Simulation summary

the RPA on parting layers (on PBEsol's orbitals, with r²SCAN+D4's spacing and relaxation) run on BiCu2SbS4 [Pmn2_1] finished: RPA interlayer binding energy = 57.6 meV/Å²
r2SCAN meta-GGA run on Y4Rh3Pt9 [R-3] finished: net magnetic moment μ = 0.00 μB per atom
HSE06 hybrid DFT run on K2Sr4Ti5O14Cl2 [Fmm2] finished: calculated Eg^dir = 3.98 eV
r2SCAN meta-GGA run on La3YSe6 [Ia-3] finished: shear modulus = 18 GPa, E = 49 GPa